First-principles data

When CsSc3Bi2Te2 (space group P3m1) is calculated with PBEsol, the mass per unit volume is 6.47 g/cm3 and the Fermi-level density of states is 0.19 per eV per atom.